According to PET-MAD-S 1.6 (machine-learned potential), a (001) slab of orthorhombic MgB$_2$C$_2$ (Pnnm) (slab thickness = 9.7 Å) has a γ$_{surf}$ of 2.72 J/m^2.

According to r2SCAN+SOC, a (101) slab of tetragonal TiNb$_2$Mo$_3$ (P4/mmm) (slab thickness = 12.0 Å) (remark: doubtful: it includes the strain energy of another functional's geometry) has a γ$_{surf}$ of 2.85 J/m^2.

At the DFT (PBEsol) level, a (10-10) slab of hexagonal YNi$_2$Ge (P6$_3$/mmc) (slab thickness = 3.5 Å) shows a γ$_{surf}$ of 2.03 J/m^2.

According to r2SCAN meta-GGA, the (110) surface of ScPt5Zn4 (P4/mmm) (8.2 Å film) has a γ$_{surf}$ of 1.63 J/m^2.